Simulation summary

crystal & space group & case & method & result \\
\hline
Ca$_3$SiSe & No. 74 & -1% biaxial strain in the (001) plane & DFT (r2SCAN) & cell length a 7.345 angstrom; b 11.29 angstrom; unit-cell parameter c 7.376 angstrom; density 2.468 g/cm³; ⟨d$_{NN}$⟩ 2.845 angstrom; minimum first-shell coordination distance d$_{min}$ of Si 2.917 angstrom \\
ZrPt$_3$Se$_8$ & No. 12 & +3% uniaxial strain along [001] & PBE+D3(BJ) & cell length a 22.04 angstrom; b 3.731 angstrom; unit-cell parameter c 6.559 angstrom; density 8.449 g/cm³; ⟨d$_{NN}$⟩ 2.555 angstrom; minimum first-shell coordination distance d$_{min}$ of Pt 2.512 angstrom \\
NbNO & I41md & +3% biaxial strain in the (001) plane & DFT (PBEsol) & cell length a 4.021 angstrom; unit-cell parameter c 9.774 angstrom; density 5.167 g/cm³; ⟨d$_{NN}$⟩ 1.937 angstrom; minimum first-shell coordination distance d$_{min}$ of Nb 1.898 angstrom; d$_{max}$ from Nb to its first coordination shell 2.083 angstrom \\
HfVN$_2$ & No. 47 & -2.25% biaxial strain in the (001) plane & DFT (PBE) & cell length a 3.029 angstrom; b 3.064 angstrom; unit-cell parameter c 4.413 angstrom; density 10.44 g/cm³; ⟨d$_{NN}$⟩ 2.154 angstrom; minimum first-shell coordination distance d$_{min}$ of N 2.154 angstrom \\